First-principles data

We ran r2SCAN on V_Zn^{0} in ZnHg3S2Se2 in Pmm2, orthorhombic (supercell of 32 atoms) and found that its average nearest-neighbor outward relaxation at the defect site is -0.056 angstrom and its greatest distance moved by any host atom is 0.235 angstrom.
We ran PBEsol on V_Zr^{0} (site 1 of 2) in WZr3N6 in Cmc21, orthorhombic (supercell of 40 atoms) and found that its average nearest-neighbor outward relaxation at the defect site is 0.114 angstrom and its greatest distance moved by any host atom is 0.191 angstrom.
We ran r2SCAN on V_Y^{0} in ZnYAsO in R-3m, rhombohedral (supercell of 32 atoms) and found that its average nearest-neighbor outward relaxation at the defect site is 0.289 angstrom and its greatest distance moved by any host atom is 0.335 angstrom.
When a neutral Cu vacancy (site 1 of 3) in La4Cu3Bi8 in P-4m2 (30-atom cell) is calculated with r2SCAN, the average nearest-neighbor outward relaxation at the defect site is -0.061 angstrom and the greatest distance moved by any host atom is 0.081 angstrom.
We ran PBEsol on a neutral Cr vacancy in CrRuFeGe in R3m (32-atom cell) and found that its average nearest-neighbor outward relaxation at the defect site is 0.044 angstrom and its greatest distance moved by any host atom is 0.060 angstrom.
When V_Al^{0} in AlRh3Ca2 in R-3m, rhombohedral (supercell of 24 atoms) is calculated with r2SCAN, the average nearest-neighbor outward relaxation at the defect site is 0.058 angstrom and the greatest distance moved by any host atom is 0.116 angstrom.
We ran PBEsol on V_Ni^{0} (next to 2 Cr and 10 Ni) in Ni7Cr in Fm-3m, cubic (supercell of 32 atoms) and found that its average nearest-neighbor outward relaxation at the defect site is -0.031 angstrom and its greatest distance moved by any host atom is 0.064 angstrom.
When V_Ti^{0} in NbTiY2Si2 in P-4m2, tetragonal (supercell of 24 atoms) is calculated with r2SCAN, the average nearest-neighbor outward relaxation at the defect site is -0.004 angstrom and the greatest distance moved by any host atom is 0.078 angstrom.
We ran r2SCAN on V_N^{0} (site 3 of 3) in Ti8N4O in P-4m2, tetragonal (supercell of 26 atoms) and found that its average nearest-neighbor outward relaxation at the defect site is 0.012 angstrom and its greatest distance moved by any host atom is 0.119 angstrom.
When Cu_Y^{0} in CuNi3Y2 in P63/mmc, hexagonal (supercell of 36 atoms) is calculated with r2SCAN, the average nearest-neighbor outward relaxation at the defect site is -0.051 angstrom and the greatest distance moved by any host atom is 0.650 angstrom.
We ran r2SCAN on a neutral Sb vacancy (site 1 of 2) in Ga2AsSb in P1 (32-atom cell) and found that its average nearest-neighbor outward relaxation at the defect site is -0.269 angstrom and its greatest distance moved by any host atom is 0.668 angstrom.
We ran r2SCAN on V_Ru^{0} (site 4 of 5) in PtRh4Ru5 in Pm, monoclinic (supercell of 40 atoms) and found that its average nearest-neighbor outward relaxation at the defect site is -0.019 angstrom and its greatest distance moved by any host atom is 0.050 angstrom.
When V_Te^{0} in La2NTe in Cccm, orthorhombic (supercell of 32 atoms) is calculated with r2SCAN, the average nearest-neighbor outward relaxation at the defect site is -0.023 angstrom and the greatest distance moved by any host atom is 0.199 angstrom.
When a neutral In vacancy (site 3 of 7) in In7PAs4Sb2 in R3m (42-atom cell) is calculated with r2SCAN, the average nearest-neighbor outward relaxation at the defect site is -0.471 angstrom and the greatest distance moved by any host atom is 0.539 angstrom.
When V_Ca^{0} (next to 12 Al, 3 Ca and 1 Y) in Al8YCa3 in P3m1, trigonal (supercell of 36 atoms) is calculated with r2SCAN, the average nearest-neighbor outward relaxation at the defect site is -0.027 angstrom and the greatest distance moved by any host atom is 0.232 angstrom.
When V_Ti^{0} (next to 4 Ti and 12 Zn) in Zn8Ti3Zr in P3m1, trigonal (supercell of 36 atoms) is calculated with r2SCAN, the average nearest-neighbor outward relaxation at the defect site is 0.003 angstrom and the greatest distance moved by any host atom is 0.061 angstrom.
We ran r2SCAN on Au_Zn^{0} in Zn2Au2Pd in R-3m, rhombohedral (supercell of 35 atoms) and found that its average nearest-neighbor outward relaxation at the defect site is 0.027 angstrom and its greatest distance moved by any host atom is 0.264 angstrom.
We ran r²SCAN+rVV10 on Ta_Mo^{0} (next to 6 Se) in Mo2Ta2Se5Te3 in P3m1, trigonal (supercell of 36 atoms) and found that its average nearest-neighbor outward relaxation at the defect site is 0.028 angstrom and its greatest distance moved by any host atom is 0.030 angstrom.
We ran r2SCAN on V_Cr^{0} in RuCrTa2 in Fm-3m, cubic (supercell of 32 atoms) and found that its average nearest-neighbor outward relaxation at the defect site is -0.025 angstrom and its greatest distance moved by any host atom is 0.025 angstrom.
We ran r2SCAN on Na_Ag^{0} in Ag3NaK2C6N6 in P-31m, trigonal (supercell of 36 atoms) and found that its average nearest-neighbor outward relaxation at the defect site is 0.091 angstrom and its greatest distance moved by any host atom is 0.884 angstrom.
When Au_Ni^{0} in AuNi4S8 in F-43m, cubic (supercell of 26 atoms) is calculated with r2SCAN, the average nearest-neighbor outward relaxation at the defect site is 0.171 angstrom and the greatest distance moved by any host atom is 0.202 angstrom.
We ran r2SCAN on V_Au^{0} in In2AuTi in P4/mmm, tetragonal (supercell of 32 atoms) and found that its average nearest-neighbor outward relaxation at the defect site is -0.033 angstrom and its greatest distance moved by any host atom is 0.078 angstrom.
We ran r2SCAN on In_As^{0} (site 2 of 4) in Ga4InAs4Sb in Cm, monoclinic (supercell of 30 atoms) and found that its average nearest-neighbor outward relaxation at the defect site is 0.108 angstrom and its greatest distance moved by any host atom is 0.168 angstrom.
When Ti_Zr^{0} in TiZrSe4 in C2/m, monoclinic (supercell of 36 atoms) is calculated with r²SCAN+D3(BJ), the average nearest-neighbor outward relaxation at the defect site is -0.099 angstrom and the greatest distance moved by any host atom is 0.104 angstrom.
When V_Sr^{0} in AgSr2LiO4 in P4/mmm, tetragonal (supercell of 32 atoms) is calculated with r2SCAN, the average nearest-neighbor outward relaxation at the defect site is 0.125 angstrom and the greatest distance moved by any host atom is 0.131 angstrom.
When V_La^{0} in Pt2Ir3La in P6/mmm, hexagonal (supercell of 36 atoms) is calculated with r2SCAN, the average nearest-neighbor outward relaxation at the defect site is -0.054 angstrom and the greatest distance moved by any host atom is 0.192 angstrom.
We ran r2SCAN on a neutral Mg vacancy (14-fold site) in Ba3SrMg4 in P4/mmm (32-atom cell) and found that its average nearest-neighbor outward relaxation at the defect site is 0.021 angstrom and its greatest distance moved by any host atom is 0.210 angstrom.
When Bi_Ni^{0} (site 3 of 3) in Bi8Ni3Y4 in P-4m2, tetragonal (supercell of 30 atoms) is calculated with r2SCAN, the average nearest-neighbor outward relaxation at the defect site is 0.433 angstrom and the greatest distance moved by any host atom is 0.474 angstrom.
When V_Mg^{0} (site 1 of 3) in Mg7Sb in P-6m2, hexagonal (supercell of 48 atoms) is calculated with r2SCAN, the average nearest-neighbor outward relaxation at the defect site is -0.021 angstrom and the greatest distance moved by any host atom is 0.091 angstrom.
We ran r2SCAN on V_Te^{0} (site 2 of 2) in Ge4SeTe3 in Cm, monoclinic (supercell of 24 atoms) and found that its average nearest-neighbor outward relaxation at the defect site is -0.419 angstrom and its greatest distance moved by any host atom is 2.050 angstrom.
When Au_Se^{0} in AuCs5O2Se in P4/mmm, tetragonal (supercell of 36 atoms) is calculated with r2SCAN, the average nearest-neighbor outward relaxation at the defect site is 0.149 angstrom and the greatest distance moved by any host atom is 0.197 angstrom.
We ran PBEsol on V_Ir^{0} in IrSr2Ge in Amm2, orthorhombic (supercell of 32 atoms) and found that its average nearest-neighbor outward relaxation at the defect site is 0.005 angstrom and its greatest distance moved by any host atom is 0.141 angstrom.